Calculated properties

| compound | space group | case | functional | remark | Fermi contact term for ⁶⁹Ga [MHz] | dipolar hyperfine coupling T(⁶⁹Ga) (A∥ = A_iso + 2T) [MHz] |
|---|---|---|---|---|---|---|
| ZnGaInO₄ | P2/m | oxygen–indium divacancy (V(O)–V(In)), Ga and Zn ordered in rows, charge 0, spin 1/2, on the In site with 6 O at a mean 2.19 Å and the O site with 3 In and 1 Zn at a mean 2.12 Å, about Cs symmetry, nucleus: Ga with 5 O at 1.86 to 2.22 Å, 4.61 Å from the atom with the most spin, mean of 2 alike | r2SCAN on HSE06 geometries | the isotropic part lacks core polarization; in a test radical the isotropic part was over 25% off the all-electron value | -7.43 | 0.39 |
| hexagonal GaN | - | Mn replacing Ga (Mn(Ga)), charge +2, spin 1, about C3v symmetry, nucleus: Ga with 4 N at 1.92 to 2.05 Å, 3.21 Å from the atom with the most spin, mean of 9 alike | r2SCAN on HSE06 geometries | the isotropic part lacks core polarization; in a test radical the isotropic part was over 25% off the all-electron value | 26.6 | 2.12 |
| zincblende GaAs | - | gallium–arsenic divacancy (V(Ga)–V(As)), charge -1, spin 1/2, about Cs symmetry, nucleus: Ga with 4 As at 2.45 to 2.47 Å, 4.07 Å from the atom with the most spin | r2SCAN on HSE06 geometries | this charge is never the stable one; the isotropic part lacks core polarization; in a test radical the isotropic part was over 25% off the all-electron value | 82.1 | 5.72 |
| β-Ga2O3 | C2/m | Si on Ga's site next to interstitial O, charge 0, spin 1/2, on the Ga site with 4 O at a mean 1.84 Å, about C1 symmetry, nucleus: Ga with 6 O at 1.93 to 2.12 Å, 2.6 Å from the atom with the most spin | PBEsol on HSE06 geometries | this charge is never the stable one; the isotropic part lacks core polarization | -14.9 | -0.29 |